Calculated properties

Pd on Ge's site in rutile GeO2 (P42/mnm) (in its lowest form at each charge) was studied in DFT (r2SCAN) (remark: not checked against measurements), where its ΔV_rel (q = -1, EF = EV) equals 9.5 Å³ and its relaxation volume for q = -1, EF at the CBM equals 1.3 Å³.